DFT results

At the r2SCAN level, GdCu2 (space group Imma) shows a volume of 18 Å³/atom.
At the r2SCAN level, a chemically disordered alloy of CuIn0.375B0.625Se2 (space group I-42d) shows a volume of 20 Å³/atom.